{"compound": "NaSc2SbO6", "space_group": "R3", "system": "on the lattice of NaSc2BiO6", "method": "SevenNet-0 (machine-learned potential)", "bulk elastic modulus [GPa]": 96}
{"compound": "Ca2PdH4", "space_group": "No. 139", "method": "DFT (PBEsol)", "bulk elastic modulus [GPa]": 52}
{"compound": "IrCo4", "space_group": "No. 12", "method": "PET-OMat-S (machine-learned potential)", "bulk elastic modulus [GPa]": 170}
{"compound": "La2Pd4Pt2Si", "space_group": "No. 12", "method": "PET-OMat-S (machine-learned potential)", "bulk elastic modulus [GPa]": 123}